DFT results

Task: estimate the hybrid DFT (HSE06) result for the Hf_Al–Sc_Al pair in AlN (charge -1, spin 1, about Cs symmetry, nucleus: Al with 4 N at 1.87 to 1.92 Å, 4.63 Å from the atom with the most spin) (remark: the isotropic part lacks core polarization).
Answer: isotropic hyperfine parameter a for ²⁷Al 6.43 MHz and ²⁷Al dipolar hyperfine coupling b (A_∥ = a_iso + 2b) 0.37 MHz

Q: What does r²SCAN on HSE06 geometries give for Co on Al's site in α-Al2O3 [R-3c] (charge -2, spin 1, about C3 symmetry, nucleus: Al with 6 O at 1.77 to 2.02 Å, 3.18 Å from the atom with the most spin, mean of 3 alike) (remark: the isotropic part lacks core polarization)?
A: The isotropic hyperfine parameter a for ²⁷Al is -0.61 MHz and the ²⁷Al dipolar hyperfine coupling b (A_∥ = a_iso + 2b) is 0.61 MHz.